{"formula": "V2MoO8", "sg": "Pmmn", "xc": "G₀W₀@r2SCAN", "computed Eg^G₀W₀ [eV]": 2.28}
{"formula": "NiSi2 on Si, type A, doped to 2.5 × 10²⁰ cm⁻³", "xc": "PBEsol interface lineup with HSE06 bulk band edges including spin-orbit coupling", "n-type Schottky barrier height [eV]": 0.605}
{"formula": "ScAlCO", "sg": "P63mc", "xc": "DFT-r2SCAN", "computed Eg [eV]": 1.51}
{"formula": "C-doped InAs–47% GaAs (doping level 10^16.1 cm⁻³) annealed at 400 °C after growth at 650 °C in 10^−1 bar of hydrogen at anion share 0.2", "xc": "VASP (PBEsol)", "log10 of the free hole concentration p in cm⁻³": 18.05, "log₁₀ of the concentration of compensating charges in cm⁻³": 12.97, "log10 of the solubility limit in cm⁻³": 10.01, "solute supersaturation Δμ [eV]": 1.12}
{"formula": "Ta2Be", "sg": "I4/mcm", "xc": "DFT-r2SCAN", "ΔEf [eV/atom]": -0.19}
{"formula": "UNa₂As₂", "sg": "No. 164", "xc": "DFT-r2SCAN", "remark": "the magnetic order is undecided", "largest atom-resolved magnetic moment [μB]": 2.15, "magnetization [T]": 0.00, "abs((N_↑ − N_↓)/(N_↑ + N_↓)) at EF [%]": 0.0, "E(lowest non-FM order) − E(FM) [meV per magnetic atom]": 0.0}
{"formula": "SnBaI", "sg": "No. 166", "xc": "DFT-r2SCAN", "calculated density [g/cm³]": 4.82, "E_hull (compound itself excluded from the hull) [meV atom⁻¹]": 61, "cohesive energy (E_coh) [eV/atom]": 3.52, "electronic density of states at the Fermi level N(EF) [per eV per atom]": 0.05}
{"formula": "tantalum-doped MoS₂ containing 10 mol% WS₂, with a dopant concentration of 10^20.59 cm⁻³, after growth in 10^−2 bar of hydrogen at 1100 °C and anion share 0.7 followed by annealing at 500 °C", "xc": "VASP (PBEsol with hybrid band edges)", "remark": "hydrogen from H2 or its compound with the anion, whichever gives it the lower chemical potential", "log10 of the free hole concentration p in cm⁻³": 20.59, "log10 of the solubility limit in cm⁻³": 20.59, "solute supersaturation Δμ [eV]": -0.00169}
{"formula": "γ-copper(I) iodide", "xc": "r2SCAN+D4", "magnetization M [μ_B/atom]": 0.00}
{"formula": "SrBa₂TeO₆", "sg": "No. 12", "xc": "r2SCAN, of the electrons alone", "index of refraction": 1.906, "birefringence Δn": 0.015}
{"formula": "WC electrode on a bilayer dielectric of 2.2-nm-thick HfO₂ and 0.75-nm-thick SiO₂ with 1 carbon and 2 nitrogen atoms in the oxygen plane", "xc": "PBEsol rigid separation", "W_sep [J m⁻²]": 7.96}
{"formula": "LiKRbP", "sg": "No. 164", "case": "(0001) surface plane", "xc": "HSE06, with the vacuum from r2SCAN+rVV10", "HSE06 ionization potential of the most stable surface [eV]": 1.57, "depth of the HSE06 conduction band minimum below the vacuum level [eV]": 0.36}